Compound	Symmetry	System	Method	Electronic DOS in a window of about ±0.4 eV centered on the Fermi energy [states/eV per atom]
NbSn2PtSe8	#10	-	r2SCAN+D3(BJ)	0.307
ZrMnFeP2	#119	Sc_Zr center, 1 in 5	HSE06	0.300
MgZr4InC2	#187	-	MVS	0.473
LuScNi2Ga4	Amm2	-	MVS	0.363